Simulation summary

Fe3CoPdNi [P4mm]; MACE-MPA-0 (machine-learned potential) (remark: without LO-TO splitting); highest phonon wavenumber at q = 0 (without LO–TO splitting) 217 1/cm
NaBiF2Br2 [P4mm, #99]; GGA-PBEsol (remark: without LO-TO splitting); highest phonon wavenumber at q = 0 (without LO–TO splitting) 290 1/cm
TaNbC2 [P-6m2], -0.8% biaxial strain in the (0001) plane; PET-OMat-S (machine-learned potential) (remark: without LO-TO splitting); highest phonon wavenumber at q = 0 (without LO–TO splitting) 649 1/cm
Li2NbOsN6 [R-3]; MACE-MPA-0 (machine-learned potential) (remark: without LO-TO splitting); highest phonon wavenumber at q = 0 (without LO–TO splitting) 814 1/cm